Simulation summary

OFR2 gives BiAu4Hf4Sb3 in Fmm2, #42 an average DOS within approximately ±0.4 eV of the Fermi level of 0.482 states/eV per atom.